DFT results

We ran SCAN on ordered Hf<sub>0.5</sub>Ti<sub>0.5</sub>VO<sub>4</sub> in P1 (remark: doubtful: it includes the strain energy of another functional's geometry) and found that its ΔE<sub>mix</sub> vs. Pc HfVO<sub>4</sub> and Pc TiVO<sub>4</sub> is 11.69 meV/atom.